Calculated properties

crystal, space group, system, functional, result
Sn2STe, Amm2, -, LDA, median of the optical transition energies 1.494 eV
Cu2ZnSiTe4, Fmm2, -, r2SCAN, median of the optical transition energies 3.747 eV
FrK2AgAu2Bi2, C2/m, -, PBEsol, median of the optical transition energies 2.318 eV
Li2TlAsS4, I-42m, -, HSE06+BSE, median of the optical transition energies 5.478 eV
MgLi2SiS4, Aem2, -, r2SCAN, median of the optical transition energies 6.805 eV; ΔE vs. I-42m order 160.3 meV per atom
cubic antiperovskite Ca3GeO, Pm-3m, at 3 GPa, r2SCAN, median of the optical transition energies 2.317 eV
SiO2, P-3m1, -, r²SCAN+D3(BJ), median of the optical transition energies 15.33 eV
Cd3Ga3Si2SbO14, P321, -, TASK, median of the optical transition energies 12.39 eV
beta-SnS, -, -, LDA, median of the optical transition energies 2.406 eV
Sc2VAsO8, Amm2, ε_biax = +2.25% in the (001) plane, rMS-RPBEl, median of the optical transition energies 7.468 eV
Cs2TlRhF6, Fm-3m, -, PBEsol, median of the optical transition energies 7.200 eV
AgH4WNTe4, I-4, -, TASK, median of the optical transition energies 2.994 eV
Sr8SnPbO12, R-3, -1% uniaxial strain along [11-20], PBEsol, median of the optical transition energies 7.934 eV; E_strain 0.400 meV per atom; tension-positive uniaxial stress -1.045 GPa
N, Pa-3, -, LDA, median of the optical transition energies 10.74 eV
chalcopyrite MgSiAs2, I-42d, -, PBEsol, median of the optical transition energies 3.859 eV
Kr, Fm-3m, -, r²SCAN+D3(BJ), median of the optical transition energies 13.57 eV; structural energy difference ΔE relative to the hcp phase 0.02 meV per atom